First-principles data

Crystal, Space group, Case, Theory, WF [eV]
Sr5Ta5O17, Pnnm, "(1 1 0) slab, outermost layer O, subsurface O, O, Sr (out of SrO), O, Sr, TaO, TaO2 and SrO", r2SCAN, 3.50
CaCr2Al20, Fd-3m, "(1 1 1) slab, outermost layer 3 Al, subsurface CrAl3", r2SCAN, 4.37
clathrate-I Ba4Cu3Ge20, -, "(1 1 0) slab, outermost layer BaCu, subsurface Ge", r2SCAN, 3.82
Ru6AlSi5, Immm, "(0 0 1) slab, outermost layer Ru2Si2, subsurface Ru2AlSi", r2SCAN, 4.86